crystal  system  theory  remark  ¹¹⁵In Fermi contact hyperfine coupling [MHz]  weakest principal hyperfine coupling to the indium-115 nucleus [MHz]  second-strongest principal hyperfine coupling to the indium-115 nucleus [MHz]  largest-magnitude eigenvalue of the In-115 hyperfine matrix [MHz]
amorphous InGaZnO4 of low density (5.53 g/cm³)  In atom (neighbours O at 2.06, 2.13, 2.17, 2.23, 2.24 and 2.34 Å; nearest metal Ga at 2.84 Å; 5.05 Å from the defect) at an O vacancy holding one H (charge 0; as H on metal; the missing O was bonded to 1 In, 1 Ga and 1 Zn; nearest metals Zn at 1.8 Å, In at 2.4 Å, Ga at 2.8 Å, In at 3.2 Å and Zn at 3.4 Å)  DFT (r2SCAN)  not checked against measurements; a learned potential made the glass; it may ionize in a larger cell; this method's Ga and In couplings were 30 to 70% too small in two measured radicals; the isotropic part lacks core polarization; this form is never the stable one in HSE06  92.6  91.4  92.0  94.3